DFT results

[r2SCAN] ordered Sn0.0625Ge0.0625Si0.875 (#111), [001] axis strained uniaxially by +4.5%: E(ε) − E(0) = 17.04 meV atom⁻¹, uniaxial stress σ (positive in tension) = 5.904 GPa
[PBE] HgCd3S2Se2 (#156), +1% equibiaxial strain in (0001): E(ε) − E(0) = 1.445 meV atom⁻¹, avg. in-plane stress (+ = tension) = 0.816 GPa
[SevenNet-l3i5 (machine-learned potential)] MnFe2Ni9 (P4/mmm), +1.5% biaxial strain in the (110) plane: E(ε) − E(0) = 5.126 meV atom⁻¹, avg. in-plane stress (+ = tension) = 4.892 GPa
[PBE] SnSi2Ge3 (#44), +2.4% equibiaxial strain in (001), other strain components zero: E(ε) − E(0) = 11.92 meV atom⁻¹, avg. in-plane stress (+ = tension) = 3.059 GPa
[PBEsol] TlScS2 (P63/mmc), -1% biaxial strain in the (0001) plane: E(ε) − E(0) = 1.530 meV atom⁻¹, avg. in-plane stress (+ = tension) = -1.123 GPa
[PBE+D3(BJ)] WMoSSe3 (#156), [11-20] axis strained uniaxially by +0.8%: E(ε) − E(0) = 0.686 meV atom⁻¹, uniaxial stress σ (positive in tension) = 1.505 GPa
[PBEsol] NbP (#109), -1% equibiaxial strain in (001): E(ε) − E(0) = 3.646 meV atom⁻¹, avg. in-plane stress (+ = tension) = -3.822 GPa
[GFN1-xTB (tight binding)] WMoSe4 (P-6m2), -0.75% uniaxial strain along [0001]: E(ε) − E(0) = 0.275 meV atom⁻¹, uniaxial stress σ (positive in tension) = -0.603 GPa